Computed values

Compound	Space group	Method	Formation energy [eV/atom]
magnesium germanium nitride	P3m1	PBE	-0.34
In2Al2AsSb3	Amm2	PBE+D3(BJ)	-0.10
In6AlBN2P6	Imm2	PBE	-0.10
Al3In	Pm-3m	r2SCAN	0.18